First-principles data

KLiO2 (P63/mmc) / r²SCAN / density ρ 2.54 g/cm³ / energy above the lowest-energy combination of other phases 86 meV atom⁻¹ / E$_{coh}$ 3.34 eV atom⁻¹
tetragonal yttrium magnesium hydride Y$_{4}$Mg$_{4}$H (#123) / r²SCAN / density ρ 3.45 g/cm³ / E$_{coh}$ 3.02 eV atom⁻¹ / electronic DOS g(E$_{F}$) 0.659 per eV per atom
PdSiI4 (I-4) / r²SCAN+rVV10 / density ρ 5.04 g/cm³ / energy above the lowest-energy combination of other phases 280 meV atom⁻¹ / E$_{coh}$ 2.64 eV atom⁻¹
hexagonal intermetallic MgAu$_{8}$ (#189) / r²SCAN / density ρ 16.88 g/cm³ / energy above the lowest-energy combination of other phases 63 meV atom⁻¹ / E$_{coh}$ 3.36 eV atom⁻¹ / electronic DOS g(E$_{F}$) 0.30 per eV per atom
tetragonal LaIr$_{2}$B$_{2}$C (#139) / r²SCAN / density ρ 11.74 g/cm³ / energy above the lowest-energy combination of other phases 68 meV atom⁻¹ / E$_{coh}$ 7.00 eV atom⁻¹ / electronic DOS g(E$_{F}$) 0.37 per eV per atom
ReSi (P213) / r²SCAN / density ρ 13.13 g/cm³ / energy above the lowest-energy combination of other phases 54 meV atom⁻¹ / E$_{coh}$ 6.31 eV atom⁻¹ / electronic DOS g(E$_{F}$) 0.62 per eV per atom; vs expt.: density 13.04 g/cm³ (X-ray)
cadmium thiogallate (CdGa$_{2}$S$_{4}$) / r²SCAN+rVV10 / density ρ 4.03 g/cm³ / energy above the lowest-energy combination of other phases -30 meV atom⁻¹ / E$_{coh}$ 3.66 eV atom⁻¹; vs expt.: density 4.03 g/cm³ (defect chalcopyrite)
half-Heusler TiIrAs (F-43m) / r²SCAN+rVV10 / density ρ 10.27 g/cm³ / energy above the lowest-energy combination of other phases -59 meV atom⁻¹ / E$_{coh}$ 6.14 eV atom⁻¹
MgSO4 (Cmcm) / r²SCAN / density ρ 3.02 g/cm³ / energy above the lowest-energy combination of other phases -79 meV atom⁻¹ / E$_{coh}$ 4.79 eV atom⁻¹; vs expt.: density 2.96 g/cm³ (orthorhombic); MgSO4 (phase not stated): cohesive energy 4.6779 eV per atom (298 K)
tetragonal gallium niobium telluride GaNbTe (#129) / r²SCAN / density ρ 7.44 g/cm³ / energy above the lowest-energy combination of other phases 101 meV atom⁻¹ / E$_{coh}$ 4.24 eV atom⁻¹ / electronic DOS g(E$_{F}$) 0.38 per eV per atom
K2PdF4 (I4/mmm) / r²SCAN+rVV10 / density ρ 3.52 g/cm³ / energy above the lowest-energy combination of other phases 18 meV atom⁻¹ / E$_{coh}$ 3.79 eV atom⁻¹
AuCu3-type YIn3 (Pm-3m) / r²SCAN+rVV10 / density ρ 7.45 g/cm³ / energy above the lowest-energy combination of other phases -102 meV atom⁻¹ / E$_{coh}$ 3.62 eV atom⁻¹ / electronic DOS g(E$_{F}$) 0.48 per eV per atom
half-Heusler ZrNiSn / r²SCAN+rVV10 / density ρ 7.88 g/cm³ / energy above the lowest-energy combination of other phases -191 meV atom⁻¹ / E$_{coh}$ 5.56 eV atom⁻¹; vs expt.: density 7.81 g/cm³ (MgAgAs type, X-ray density, X-ray powder diffraction)
tetragonal SnGe$_{2}$O$_{6}$ (#136) / r²SCAN+rVV10 / density ρ 6.56 g/cm³ / energy above the lowest-energy combination of other phases 36 meV atom⁻¹ / E$_{coh}$ 5.07 eV atom⁻¹
monoclinic actinium aluminum nitride AcAlN$_{2}$ (#14) / r²SCAN+rVV10 / density ρ 7.57 g/cm³ / energy above the lowest-energy combination of other phases 28 meV atom⁻¹ / E$_{coh}$ 5.82 eV atom⁻¹
rhombohedral PrAlO$_{3}$ / r²SCAN / density ρ 6.69 g/cm³ / energy above the lowest-energy combination of other phases -98 meV atom⁻¹
VIr3 (Pm-3m) / GGA-PBE / density ρ 18.49 g/cm³ / energy above the lowest-energy combination of other phases 21 meV atom⁻¹ / E$_{coh}$ 7.34 eV atom⁻¹ / electronic DOS g(E$_{F}$) 0.52 per eV per atom
tetragonal ThNI (#129) / r²SCAN+D4 / density ρ 7.80 g/cm³ / energy above the lowest-energy combination of other phases -368 meV atom⁻¹
cubic intermetallic CaYPd$_{2}$ (#225) / GGA-PBE / density ρ 6.53 g/cm³ / energy above the lowest-energy combination of other phases 22 meV atom⁻¹ / E$_{coh}$ 4.16 eV atom⁻¹ / electronic DOS g(E$_{F}$) 0.54 per eV per atom
trigonal magnesium platinum bismuth antimonide Mg$_{3}$Pt$_{3}$Bi$_{2}$Sb (#156) / r²SCAN / density ρ 10.07 g/cm³ / energy above the lowest-energy combination of other phases 8 meV atom⁻¹ / E$_{coh}$ 3.91 eV atom⁻¹ / electronic DOS g(E$_{F}$) 0.37 per eV per atom
TlH4F5 (I41/a) / r²SCAN+rVV10 / density ρ 3.90 g/cm³ / energy above the lowest-energy combination of other phases 5 meV atom⁻¹ / E$_{coh}$ 3.37 eV atom⁻¹
ε-FeSi (#198) / r²SCAN / density ρ 6.35 g/cm³ / E$_{coh}$ 4.94 eV atom⁻¹ / electronic DOS g(E$_{F}$) 0.327 per eV per atom; vs expt.: density 6.1 g/cm³ (300 K)
tetragonal Hf$_{3}$GeO$_{8}$ (#121) / r²SCAN / density ρ 9.42 g/cm³ / energy above the lowest-energy combination of other phases 12 meV atom⁻¹ / E$_{coh}$ 7.11 eV atom⁻¹
monoclinic intermetallic MgAu$_{9}$ (#10) / r²SCAN / density ρ 17.01 g/cm³ / energy above the lowest-energy combination of other phases 45 meV atom⁻¹ / E$_{coh}$ 3.38 eV atom⁻¹ / electronic DOS g(E$_{F}$) 0.29 per eV per atom